Computed values

Formula  System  Functional  Remark  Result
Gd in place of Zr at the 180° domain wall on (100) in polar orthorhombic (Pca21) ZrO2  with the tetragonal pattern kept and the polar layers in register, charge -1, defect at (0, 0, 0) of the non-polar parent's cell, one defect per 51 Å² of wall  r2SCAN+rVV10  not checked against measurements; the fixed cell favours places midway through a step; uncorrected for its images' field, which can attract the wall  domain-wall binding energy of the defect (positive = bound) 0.081 eV
Ce in place of Zn at the 180° domain wall on (21-30) in wurtzite ZnO  an IDB* with a kink every 2½ cells, whose step moves those kinks, charge +2, one defect per 89 Å² of wall  r2SCAN+rVV10  not checked against measurements; one structure has almost no gap; uncorrected for its images' field, which can attract the wall  domain-wall binding energy of the defect (positive = bound) 0.253 eV; unsigned energy difference of the defect between the two domains 0.000 eV